Computed values

| crystal | symmetry | case | theory | remark | result | observed |
|---|---|---|---|---|---|---|
| Ti2VFe | P4/mmm | - | r2SCAN + spin-orbit coupling | - | magnetic anisotropy constant 0.15 MJ/m³; magnetic anisotropy energy 0.054 meV per magnetic atom | - |
| SrCrSi4O10 | P4/ncc | T/K = 300 | r2SCAN+U | - | median lifetime (heat carriers along the best direction) 0.91 ps | - |
| SiO2 | I-42d | T/K = 600 | DFT (r2SCAN) | - | lattice thermal conductivity (a) 8.5 W/(m K); lattice thermal conductivity (b) 8.5 W/(m K); lattice thermal conductivity (c) 7.0 W/(m K) | - |
| Ruddlesden-Popper Sr2MnO4 | - | - | DFT (r2SCAN) | - | Neel temperature 80 K; mean field temperature 217 K; Curie Weiss temperature -269 K; magnon bandwidth 37 meV; fastest magnon speed 15 km/s | Néel temperature = 170 K (K2NiF4 type, neutron diffraction) |
| Bi3SbO7 | P-1 | W_{Sb}, under growth conditions most conducive to the defect, on the 1a site at (0, 0, 0) | r2SCAN with HSE06 band edges | - | formation energy with Fermi level in mid gap -0.14 eV | - |
| MnIBr4 | C2/c | - | DFT (r2SCAN) | - | Curie temperature 143 K; mean field temperature 180 K; Curie Weiss temperature 180 K; magnon bandwidth 36 meV; spin wave stiffness 194 meV Å²; exchange stiffness 1.6 pJ/m | - |
| CePaN2Se | Cm | - | DFT (r2SCAN) | - | magnetisation 0.12 T | - |
| Ag5Ni2F12 | C2/m | - | r2SCAN+U shifted to the HSE06 gap | - | direct absorption at 589 nm 25 per μm | - |
| Ca2Ga2Se2S3 | P-3m1 | - | r2SCAN+rVV10 and r2SCAN | - | hole polaron mass 2.3 m_e | - |
| Y2IrAl7Ge4 | P-421m | - | DFT (r2SCAN) | - | field gradient Vzz (Ir) 15.1 ×10²¹ V/m²; field gradient's asymmetry (Ir) 0.00; quadrupole coupling size (Ir) 298 MHz; highest NQR line (Ir) 149 MHz | - |
| Ca2SnO2S2 | C2/m | holes | HSE06 + spin-orbit coupling | - | highest power factor over relaxation time (300 K) 18 ×10¹⁰ W/(m K² s); highest power factor over relaxation time (600 K) 45 ×10¹⁰ W/(m K² s); highest power factor over relaxation time (900 K) 61 ×10¹⁰ W/(m K² s) | - |
| BiScO3 | R3c | Fe_{Sc}, at the allowed chemical potentials that minimize its formation energy | r2SCAN with HSE06 band edges | further charges may be stable | formation energy with Fermi level at valence band top (charge +1) -0.98 eV; formation energy with Fermi level at valence band top (charge 0) 0.16 eV | - |